gaseous SnH2(NHMe2), name: (dimethylamine)dihydridotin | PBE0-D3(BJ)//ωB97X-D3(BJ) (remark: not checked against measurements) | vertical ionization energy 7.50 eV | adiabatic ionisation energy 7.02 eV | adiabatic electron affinity (AEA) with the anion as a loose complex of fragments 0.49 eV | E(neutral) − E(anion) at the optimised anion geometry (weakly bound fragments) 1.48 eV
gaseous Rh(EtCp)(CO), name: carbonyl(ethylcyclopentadienyl)rhodium | B2GP-PLYP-D3(BJ)//ωB97X-D3(BJ) (remark: not checked against measurements; a ground state's spin is unsure) | vertical ionization energy 6.85 eV | adiabatic ionisation energy 6.71 eV | electron affinity (vertical) 1.26 eV | adiabatic electron affinity 1.55 eV